Q: What does r²SCAN+rVV10 give for UTeBr3 (P2/c, monoclinic)?
A: The magnetisation μ0M is 0.13 T.

Q: What does r2SCAN give for Ti4Ni2Zn5 (P2/m, monoclinic)?
A: The magnetisation μ0M is 0.011 T and the P(EF) is -10 %.

Task: estimate the r²SCAN+U result for Ce5Zr2O12 (C2/m, monoclinic).
Answer: magnetisation μ0M 0.16 T and P(EF) 100 %

Q: What does r2SCAN give for Sc2VCo5B2 (P4/mbm)?
A: The magnetisation μ0M is 0.18 T and the P(EF) is 62 %.

Task: estimate the r2SCAN result for Nb3MnRu4 (Pmmm, orthorhombic).
Answer: magnetisation μ0M 0.013 T and P(EF) 12 %

Q: What does r²SCAN+U+rVV10 give for cobalt bloom (Co3(AsO4)2·8H2O)?
A: The magnetisation μ0M is 0.11 T.

Q: What does r²SCAN+U+rVV10 give for HgNi5Br12 (C2/m, monoclinic)?
A: The magnetisation μ0M is 0.053 T.

Q: What does r²SCAN+U give for YCu3Rh4O12 (Im-3, cubic)?
A: The magnetisation μ0M is 0.34 T and the P(EF) is -87 %.

Task: estimate the r2SCAN result for La8Ge5Se (I-4).
Answer: magnetisation μ0M 0.048 T and P(EF) 37 %

Task: estimate the r2SCAN result for Tl2CrV2Se6 (C2/m, monoclinic).
Answer: magnetisation μ0M 0.26 T and P(EF) 84 %

Task: estimate the r²SCAN+U+rVV10 result for CsCuInCl6 (C2).
Answer: magnetisation μ0M 0.042 T

Task: estimate the r2SCAN result for Sr3Ti2RuO9 (P-3m1, trigonal).
Answer: magnetisation μ0M 0.13 T and P(EF) -100 %